First-principles data

## rock-salt VH [Fm-3m]
PET-OMat-S (machine-learned potential) results
E_form: -0.17 eV per atom